{"compound": "intermetallic VNi3Pt3", "space_group": "P63/m, No. 176", "method": "DFT (r2SCAN)", "magnetization [T]": 0.26, "spin polarisation at the Fermi level [%]": -54}
{"compound": "thallium uranium zirconium sulfide Tl3U3ZrS8", "space_group": "R-3m, No. 166", "method": "r2SCAN+rVV10", "magnetization [T]": 0.26, "spin polarisation at the Fermi level [%]": 92}